Simulation summary

scalar-relativistic Hartree-Fock gives an isolated neutral Mn–Br atom pair (lowest state found, referenced to the free atoms) (remark: not checked against measurements) a V(r = 0.25 Å) of 9155.5 eV, a V(r = 0.3 Å) of 6007.0 eV, a V(r = 0.35 Å) of 4107.0 eV, a V(r = 0.4 Å) of 2785.8 eV, a V(r = 0.45 Å) of 1955.2 eV and a V(r = 0.5 Å) of 1421.5 eV.
scalar-relativistic LDA predicts that an isolated neutral S–Pt atom pair (lowest state found, referenced to the free atoms) (remark: not checked against measurements; lacks spin-orbit coupling, which matters here) has a V(r = 1.6 Å) of -0.327 eV, a V(r = 1.8 Å) of -4.838 eV and a V(r = 2 Å) of -5.876 eV.
scalar-relativistic PBE0 gives an isolated pair of neutral C and Sc atoms (lowest electronic state found, relative to the separate atoms) (remark: not checked against measurements) a V(r = 1.4 Å) of -0.982 eV and a V(r = 1.5 Å) of -2.221 eV.
scalar-relativistic CCSD(T) predicts that an isolated neutral Zr–Ru atom pair (lowest state found, referenced to the free atoms) (remark: not checked against measurements; less sure, as one determinant describes the pair poorly) has a V(r = 0.45 Å) of 3558.2 eV, a V(r = 0.8 Å) of 516.2 eV, a V(r = 1.2 Å) of 60.47 eV, a V(r = 1.3 Å) of 33.33 eV, a V(r = 1.4 Å) of 16.58 eV and a V(r = 1.5 Å) of 6.356 eV.
scalar-relativistic r2SCAN gives an isolated neutral H–Ga atom pair (lowest state found, referenced to the free atoms) (remark: not checked against measurements) a V(r = 1.2 Å) of -0.805 eV and a V(r = 1.3 Å) of -1.820 eV.
scalar-relativistic ωB97M-V gives an isolated pair of neutral Kr and Xe atoms (lowest electronic state found, relative to the separate atoms) (remark: the same calculation in r2SCAN missed its lab check on noble gases' repulsion below 80 eV) a V(r = 1.3 Å) of 92.43 eV, a V(r = 1.4 Å) of 66.71 eV, a V(r = 1.5 Å) of 48.98 eV, a V(r = 1.6 Å) of 36.70 eV, a V(r = 1.8 Å) of 21.28 eV and a V(r = 2 Å) of 12.27 eV.
scalar-relativistic MP2 gives an isolated pair of neutral Lu and Ir atoms (lowest electronic state found, relative to the separate atoms) (remark: not checked against measurements; lacks spin-orbit coupling, which matters here; far from CCSD(T), as second order isn't enough) a V(r = 1.6 Å) of 5.137 eV, a V(r = 1.8 Å) of -3.670 eV and a V(r = 2 Å) of -6.235 eV.
scalar-relativistic CCSD(T) gives an isolated neutral B–Ge atom pair (lowest state found, referenced to the free atoms) (remark: not checked against measurements) a V(r = 0.8 Å) of 70.89 eV, a V(r = 0.9 Å) of 45.40 eV, a V(r = 1 Å) of 29.40 eV, a V(r = 1.1 Å) of 18.87 eV, a V(r = 1.2 Å) of 11.33 eV and a V(r = 1.3 Å) of 6.245 eV.